Calculated properties

With PBEsol, we obtain for WMoRu3Ir3 in Amm2 a resistivity at 300 K of 11.5 μΩ cm.